crystal  space group  system  method  remark  result
isolated Ni(ads) at step B (triangular microfacet) of Au(111)  -  -  transition-state theory on PBEsol with r2SCAN+rVV10's prefactor  the same calculation in r2SCAN+rVV10 missed its lab check on barriers; the adatom is metastable, as it's lower once it enters or rearranges the surface  per-path rate constant for hopping along the foot of the step at 25 °C 560000 s⁻¹; per-path rate constant for hopping along the foot of the step at 100 °C 1.2e+07 s⁻¹; per-path rate constant for hopping along the foot of the step at 250 °C 4e+08 s⁻¹; per-path rate constant for hopping along the foot of the step at 400 °C 2.8e+09 s⁻¹
BP  F-43m  Mn on B's site at the P core of the 30° Shockley partial, Burgers vector 1/6⟨112⟩, line along ⟨110⟩, glide plane (111), core structure: glide set, with its core atoms paired along the line, one defect per 12.8 Å of line  HSE06 on r2SCAN geometries  the same calculation in r2SCAN missed its lab check in Si  E_b to the dislocation (E_b > 0 attractive), E_F at midgap, q_core = 0, q_bulk = -1 1.80 eV; E_b to the dislocation (q = 0, E_b > 0 attractive) 1.86 eV
ZrO2 on Al2O3 (both amorphous)  -  O atom (bonded to 3 Zr at 1.96 to 2.27 Å; 1.7 Å from the defect's centre; 0.5 Å into the amorphous ZrO2 from the interface) at an O vacancy (charge +2; 0.9 Å into the amorphous Al2O3 from the interface) in a stack  HSE06 ΔSCF  atoms' shifts narrowly missed their lab check; one small model of the interface; includes a wider rearrangement of the stack; atoms move off their sites  ΔE_B(O 1s) referenced to the average line position inside the a-ZrO2 layer without the defect 0.36 eV
low-cristobalite SiO2(101) (single-silanol coverage: 4.9 nm⁻²)  -  band of the O-H stretch of OH bonded to Si (one mode per cell) at the reacting site after the step O-HfI3* + H2S → O-HfI2(SH)* + HI (earlier: HfI4 binds at O-H and loses I as HI), in-plane cell area of 1.6 nm²  PBEsol  such values missed their lab check in r2SCAN+rVV10; the product may have lower forms  harmonic vibrational wavenumber ν̃ 3619 cm-1